Simulation summary

LDA on r2SCAN+rVV10 geometries gives a free-standing (011) film of 4 cation layers cut from polar orthorhombic (Pca21) HfO2 (polar axis c, 1×2 cell, with 1 × (O²⁻ added on the positive face and O²⁻ taken off on the negative face) per 74 Å² cell, faces named by its polarization as cut) (remark: not checked against measurements) a total energy of the corresponding bulk phase relative to the bulk m-phase (P21/c) of 48.6 meV per cation. HSE06 on r2SCAN+rVV10 geometries predicts that a t-Hf0.5Zr0.5O2 (101) slab in vacuum (P42/nmc, 2 cation layers) (indexed on a 3.6 × 3.6 × 5.2 Å cell, Hf and Zr in alternate planes, in-plane lattice relaxed, with areas as cut, bare) (remark: not checked against measurements) has a total energy of the corresponding bulk phase relative to the bulk m-phase (P21/c) of 124.8 meV per cation. LDA on r2SCAN+rVV10 geometries predicts that a t-ZrO2 (110) slab in vacuum (P42/nmc, 6 cation layers) (hkl for a 3.6 × 3.6 × 5.2 Å cell, 1 O_ads (peroxo) per 26 Å² cell per side) (remark: not checked against measurements) has a total energy of the corresponding bulk phase relative to the bulk m-phase (P21/c) of 54.7 meV per cation.